Computed values

## Ho2Mo2C3 [C2/m, no. 12], (31-1)-oriented surface
RPBE results
ΔE_N (RPBE): -0.95 eV

## NdRhIr2B2 [Cmmm], (021) surface
RPBE results
ΔE_N (RPBE): -1.02 eV
ΔE_O (RPBE): -1.87 eV
DFT-RPBE ΔΔE_ads(N − O): 0.86 eV

## Co23B6 [Fm-3m, no. 225], (111)-oriented surface
RPBE results
ΔE_N (RPBE): -0.80 eV
ΔE_O (RPBE): -0.26 eV
DFT-RPBE ΔΔE_ads(N − O): -0.53 eV

## LaIrSi [P213], (110) surface
RPBE results
ΔE_N (RPBE): -1.09 eV

## La2MgGe2 [P4/mbm], (100) surface
RPBE results
ΔE_N (RPBE): -1.36 eV

## LiLaSn [Pnma, no. 62], (101)-oriented surface
RPBE results
ΔE_N (RPBE): -1.55 eV

## SrAl2 [Imma, no. 74], (011)-oriented surface
RPBE results
ΔE_N (RPBE): -0.91 eV

## ThRu3B2 [P6/mmm, no. 191], (11-21)-oriented surface
RPBE results
ΔE_N (RPBE): -1.21 eV

## ErAl2Ge2 [P-3m1], (0001) surface
RPBE results
ΔE_N (RPBE): -0.11 eV

## ReMn2Rh3 [P4/mmm, no. 123], (001)-oriented surface
RPBE results
ΔE_N (RPBE): -1.00 eV
ΔE_O (RPBE): -0.89 eV
DFT-RPBE ΔΔE_ads(N − O): -0.11 eV

## B2 YCu, (110)-oriented surface
RPBE results
ΔE_N (RPBE): -1.49 eV

## W3MoC4 [Imm2, no. 44], (001)-oriented surface
RPBE results
ΔE_N (RPBE): -0.73 eV

## ReRh2Pt [P4mm], (001) surface
RPBE results
ΔE_N (RPBE): -0.62 eV
ΔE_O (RPBE): 0.32 eV
DFT-RPBE ΔΔE_ads(N − O): -0.93 eV

## HfOs [Pm-3m], (110) surface
RPBE results
ΔE_N (RPBE): -1.16 eV

## NaSrMgAg [P4/nmm, no. 129], (001)-oriented surface
RPBE results
ΔE_N (RPBE): 0.28 eV

## HoNiC [P4_2/mmc, no. 131], (101)-oriented surface
RPBE results
ΔE_N (RPBE): -1.18 eV

## Gd2Ru2Al [Cmce, no. 64], (010)-oriented surface
RPBE results
ΔE_N (RPBE): -0.61 eV

## Rh4Ir2AsP2 [I4mm, no. 107], (001)-oriented surface
RPBE results
ΔE_N (RPBE): 0.18 eV
ΔE_O (RPBE): 1.18 eV
DFT-RPBE ΔΔE_ads(N − O): -1.00 eV

## OsRh2Ir2 [C2/m], (112) surface
RPBE results
ΔE_N (RPBE): -0.46 eV
ΔE_O (RPBE): 0.35 eV
DFT-RPBE ΔΔE_ads(N − O): -0.81 eV

## W2AlB2 [P4/mbm, no. 127], (210)-oriented surface
RPBE results
ΔE_N (RPBE): -1.32 eV

## SrSi [Pnma, no. 62], (101)-oriented surface
RPBE results
ΔE_N (RPBE): -0.98 eV